Computed values

r2SCAN+rVV10 gives the (010) surface of LiPbOI [C2/m] (6.1 Å film) a CBM depth below vacuum of 2.7 eV.
PBE predicts that a (100)-oriented surface of orthorhombic Ge1 Ru1 S1 [Pmn21] (5.9 Å thick film) has a CBM depth below vacuum of 4.5 eV.
HSEsol gives a (11-20)-oriented surface of wurtzite CdO (7.3 Å thick film) a CBM depth below vacuum of 5.0 eV.
r2SCAN predicts that an isolated sheet of O1-NiO2 [P-3m1] (N = 4 layers) has a CBM depth below vacuum of 7.3 eV.
In the lab, CdS (P63mc) shows an electron affinity of 4.5 eV (n-type). revPBE+D3(BJ) gives a (10-10)-oriented surface of wurtzite CdS [P63mc] (3.6 Å thick film) a CBM depth below vacuum of 3.4 eV.
HSE06 gives a (100)-oriented surface of orthorhombic Al2 As1 In1 P2 [Imm2] (8.0 Å thick film) a CBM depth below vacuum of 3.9 eV.
In the lab, SnO2 (P42/mnm) shows an electron affinity of 4.8 eV. PBEsol gives the (100) surface of rutile SnO2 [P42/mnm] (4.8 Å film) a CBM depth below vacuum of 6.3 eV.
HSE06@PBE predicts that an isolated sheet of rhombohedral B2 O3 [R-3c] (1 ML) has a CBM depth below vacuum of 1.1 eV.
HSE06@PBE gives a (100)-oriented surface of tetragonal As1 Mg1 Na1 [P4/nmm] (10.9 Å thick film) a CBM depth below vacuum of 3.2 eV.
PBEsol predicts that a (11-20)-oriented surface of rhombohedral Ge1 S1 Se1 Sn1 [R3m] (6.0 Å thick film) has a CBM depth below vacuum of 4.1 eV.
optB88-vdW predicts that the (11-20) surface of GaBSb2 [P3m1] (4.0 Å film) has a CBM depth below vacuum of 4.3 eV.
PBEsol+D3(BJ) predicts that a (11-20)-oriented surface of rhombohedral N2 Si1 Zn1 [R3m] (4.6 Å thick film) has a CBM depth below vacuum of 4.6 eV.